Compound & Case & Theory & Remark & NQCC C_Q for ¹⁷O [MHz] \\
\hline
amorphous InGaZnO4 of low density (5.24 g/cm³) & O atom (bonded to 1 In and 2 Zn; 3.09 Å from the defect) at an O vacancy holding one H (charge -1; as H on metal; the missing O was bonded to 2 Ga and 1 Zn; nearest metals Ga at 1.8 Å, Zn at 2.0 Å, Ga at 2.8 Å, Zn at 3.1 Å and Zn at 3.6 Å) & HSE06 on r²SCAN geometries & such values missed their lab check; a learned potential made the glass; it may ionize in a larger cell; metals trap two of the electrons, and in HSE06 such forms are almost never as stable as charge +1 & 4.20 \\